crystal & case & functional & remark & segregation energy ΔE$_{seg}$ from a bulk Mo substitutional site (negative if bound) [eV] \\
\hline
germanium solute at the Σ9 (221)[1$\bar{1}$0] coincidence-site-lattice symmetric tilt boundary in bcc molybdenum & solute at the Mo site with the most free volume, 1 atom per 0.89 nm² & DFT (r2SCAN) & this method missed its lab check & -0.29 \\